First-principles data

Sr3Ta2O8 [Pc] by HSE06 => heat of formation -3.08 eV/atom
cubic Hf3GeO8 [P-43m, No. 215], ISPIN = 1 by r2SCAN => heat of formation -3.33 eV/atom
orthorhombic TaTi2CN2 [Pmmn, No. 59] by r2SCAN => heat of formation -1.48 eV/atom
hexagonal Al2V2LiC [P6_3/mmc, No. 194] by r2SCAN+rVV10 => heat of formation -0.36 eV/atom
monoclinic Th2YC6 [C2/c, No. 15] by r2SCAN => heat of formation -0.36 eV/atom
MgZn7Ge4O16 [P2/m] by r2SCAN => heat of formation -1.82 eV/atom
triclinic Cr3Al4MnO12 [P-1, No. 2] by r2SCAN+U => heat of formation -2.81 eV/atom
cubic ordered Mg0.125Zn0.875Se [F-43m, No. 216] by r2SCAN+rVV10 => heat of formation -0.90 eV/atom
cubic Al8Co4Zr3 [Fm-3m, No. 225] by r2SCAN => heat of formation -0.56 eV/atom
tetragonal Re3W25GeAs [P4mm, No. 99] by r2SCAN => heat of formation 0.04 eV/atom
monoclinic CeBa2N2 [C2/m, No. 12] by r2SCAN+rVV10 => heat of formation -1.04 eV/atom
orthorhombic Ba4Sb2O [Pcca, No. 54] by r2SCAN => heat of formation -1.71 eV/atom
Sc6WO12 [R-3] by r2SCAN => heat of formation -3.57 eV/atom; vs lab value: formation enthalpy = -6577.2 kJ/mol
trigonal Al11Cs3O18 [P-3m1, No. 164] by r2SCAN+rVV10 => heat of formation -3.12 eV/atom
orthorhombic PaLa3O7 [Cmcm, No. 63] by r2SCAN+rVV10 => heat of formation -3.88 eV/atom
DyIn3O6 [I212121] by r2SCAN => heat of formation -2.34 eV/atom
PdSb32O47 [P1] by r2SCANh => heat of formation -1.34 eV/atom
K8Bi7SbO24 [R3] by HSE06 => heat of formation -1.17 eV/atom
tetragonal Al2Sr2S5 [P4_12_12, No. 92] by HSE06 => heat of formation -1.73 eV/atom
monoclinic Be31TlPTe31 [Cm, No. 8] by r2SCAN => heat of formation -0.43 eV/atom
orthorhombic Sr5Ge2Po2 [Cmce, No. 64] by r2SCAN => heat of formation -1.18 eV/atom
orthorhombic ordered Mg0.5Zn0.5CN2 [I2_12_12_1, No. 24] by r2SCAN+rVV10 => heat of formation -0.42 eV/atom
tetragonal ordered MnCoGe0.5Si0.5 [P4mm, No. 99] by r2SCAN => heat of formation -0.28 eV/atom
Mg11Al6Ti6O32 [C2/m] by HSE06 => heat of formation -3.04 eV/atom
triclinic Bi31GdO16Se32 [P1, No. 1] by r2SCAN+rVV10 => heat of formation -0.79 eV/atom
β-SnSe [Cmcm] by vdW-DF3-opt2 => heat of formation -0.46 eV/atom; vs lab value: formation enthalpy = -94.5 kJ/mol (β, 298 K)
monoclinic PtTa2Se6 [Cc, No. 9] by r2SCAN+rVV10 => heat of formation -0.77 eV/atom
LaNb7Cr16 [P-43m] by r2SCAN => heat of formation 0.29 eV/atom
orthorhombic K2Si3O7 [Cmc2_1, No. 36] by r2SCAN => heat of formation -2.78 eV/atom
triclinic copper(I) selenide [P-1, No. 2] by r2SCAN => heat of formation -0.12 eV/atom; vs lab value: Cu2Se (phase not stated): formation enthalpy = -59.4 kJ/mol (298 K)
Mo3Ni20B6 [Fm-3m] by PBEsol => heat of formation -0.29 eV/atom
Ni3Pt7 [R-3m] by r2SCAN => heat of formation -0.07 eV/atom; vs lab value: Pt0.7Ni0.3 (alloy, Fm-3m): formation enthalpy = -0.07502 eV/atom (298 K, solid solution, from solid Pt and Ni)